DFT results

Q: What does r2SCAN meta-GGA give for Ta at the Σ11 (332)[11̄0] symmetric tilt grain boundary in bcc Mo (substitutional at the most compressed Mo site, one solute per 0.93 nm²) (remark: this method missed its lab check)?
A: The segregation energy from a substitutional site in bulk Mo (negative if bound) is 0.15 eV.